Calculated properties

a-SiO2/a-InGaZnO4 stack (model 2), mean line of the regular In atoms inside the amorphous InGaZnO4 in a stack
functional: r2SCAN ΔSCF on HSE06 geometries
remark: one small model of the interface
difference of the In 3d binding energy from that of gaseous InCl3 (the solid's counted from the valence band maximum of amorphous InGaZnO4, and the gas's from the vacuum level): -10.19 eV

amorphous Al2O3 film on amorphous InGaZnO4, mean line of the regular In atoms inside the amorphous InGaZnO4 in a stack
functional: r2SCAN ΔSCF on HSE06 geometries
remark: one small model of the interface
difference of the In 3d binding energy from that of gaseous InCl3 (the solid's counted from the valence band maximum of amorphous InGaZnO4, and the gas's from the vacuum level): -10.32 eV

coherent epitaxial film of In0.5Ga0.5P on the (001) surface of GaAs, mean line of the regular In atoms inside the In0.5Ga0.5P in a stack
functional: PBEsol ΔSCF on HSE06 geometries
remark: one small model of the interface; the alloy is an ordered stand-in
difference of the In 3d binding energy from that of gaseous InCl3 (the solid's counted from the valence band maximum of GaAs, and the gas's from the vacuum level): -8.95 eV

HfO2 on InP(001) with In termination, mean line of the regular In atoms inside the InP in a stack
functional: HSE06 ΔSCF
remark: one small model of the interface
difference of the In 3d binding energy from that of gaseous InCl3 (the solid's counted from the valence band maximum of InP, and the gas's from the vacuum level): -9.76 eV

amorphous Al2O3 film on amorphous InGaZn4O7, mean line of the regular In atoms inside the amorphous InGaZn4O7 in a stack
functional: PBEsol ΔSCF on HSE06 geometries
remark: one small model of the interface
difference of the In 3d binding energy from that of gaseous InCl3 (the solid's counted from the valence band maximum of amorphous InGaZn4O7, and the gas's from the vacuum level): -9.91 eV

amorphous-Al2O3/bixbyite-In2O3(001) stack, mean line of the regular In atoms inside the bixbyite In2O3 in a stack
functional: r2SCAN ΔSCF on HSE06 geometries
remark: one small model of the interface
difference of the In 3d binding energy from that of gaseous InCl3 (the solid's counted from the valence band maximum of bixbyite In2O3, and the gas's from the vacuum level): -11.04 eV

amorphous HfO2 film on amorphous InGa3Zn2O8, mean line of the regular In atoms inside the amorphous InGa3Zn2O8 in a stack
functional: PBEsol ΔSCF on HSE06 geometries
remark: one small model of the interface
difference of the In 3d binding energy from that of gaseous InCl3 (the solid's counted from the valence band maximum of amorphous InGa3Zn2O8, and the gas's from the vacuum level): -10.19 eV